1. gas-phase dissociation ZnMeI → ZnMe + I: PBE0-D3(BJ)//ωB97X-D3(BJ) (remark: not checked against measurements) bond dissociation energy at 0 K 3.46 eV
2. aq. reaction producing TeH(GeH₃) + GeH₂Cl(OH) from HCl + Te(GeH₃)(GeH₂OH), undissociated molecules at 1 mol/L in pure water, no explicit solvent: PBE0-D3(BJ)/SMD//B3LYP-D4 (remark: checked against only a few measurements) Gibbs energy of reaction at 25 °C -15.8 kJ/mol